{"formula": "the gas-phase ion-pair formation e⁻ + Me-amd → CH3NCCH3⁻ + NMe⁺ (rearranged) + e⁻", "case": "parent molecule: the neutral radical of the N,N'-dimethylacetamidinato ligand", "xc": "r2SCAN-D4//ωB97X-D3(BJ)", "remark": "not checked against measurements", "thermodynamic threshold energy at 0 K [eV]": 10.55}
{"formula": "electron-attachment-induced OH loss from gas-phase InF2(OH) giving InF2⁻", "xc": "PBE0-D3(BJ)//ωB97X-D3(BJ)", "remark": "not checked against measurements", "thermodynamic threshold energy at 0 K [eV]": 0.17}
{"formula": "gas-phase dissociative electron attachment e⁻ + AlMe2(NHMe) → AlMe(NHMe) + CH3⁻", "xc": "PBE0-D3(BJ)//ωB97X-D3(BJ)", "remark": "not checked against measurements", "thermodynamic threshold energy at 0 K [eV]": 3.49}
{"formula": "fragmentation of a free V(NH2) molecule into V⁺ + NH2⁻ by inelastic electron scattering", "xc": "ωB97M-V//ωB97X-D3(BJ)", "remark": "not checked against measurements", "thermodynamic threshold energy at 0 K [eV]": 9.28}
{"formula": "the gas-phase dissociative ionization e⁻ + TaCl2(OEt) → TaCl2⁺ + OEt + 2 e⁻", "xc": "CCSD(T)//ωB97X-D3(BJ)", "remark": "not checked against measurements; a structure keeps a stray imaginary mode", "thermodynamic threshold energy at 0 K [eV]": 13.03}
{"formula": "the gas-phase dissociative electron attachment e⁻ + TeOF4 → TeF4 + O⁻", "xc": "r2SCAN-D4//ωB97X-D3(BJ)", "remark": "not checked against measurements", "thermodynamic threshold energy at 0 K [eV]": 0.41}
{"formula": "dissociative attachment process e + PbO2 → O + PbO⁻ in the gas phase", "xc": "PBE0-D3(BJ)//ωB97X-D3(BJ)", "remark": "not checked against measurements", "thermodynamic threshold energy at 0 K [eV]": 0.79}
{"formula": "polar dissociation of an isolated WCl(OH) molecule to WCl⁺ and OH⁻ by electron impact", "xc": "CCSD(T)//ωB97X-D3(BJ)", "remark": "not checked against measurements; a ground state's spin is unsure", "thermodynamic threshold energy at 0 K [eV]": 11.24}